Calculations on Ba4Pd (Pm-3m) with DFT (PBEsol) yield a volume per atom of 49.4 Å³/atom.
With BEEF-vdW, we obtain for Cs2ZnSi (Cmcm) (-1% biaxial strain in the (001) plane) a volume per atom of 40.0 Å³/atom.